Simulation summary

We ran GW (G₀W₀@r²SCAN) on I3 Nb1 O1 [C2] and found that its computed maximum gap around the Fermi energy is 2.117 eV and its computed energy of the lowest unoccupied state relative to the highest occupied state is 2.117 eV.
When neutral antisite Se on the Te sublattice (site 1 of 2) in Ga3 In1 Se3 Te1 [P1] (periodic cell with 32 atoms) is calculated with TPSSh, the computed maximum gap around the Fermi energy is 1.227 eV and the computed energy of the lowest unoccupied state relative to the highest occupied state is 1.227 eV.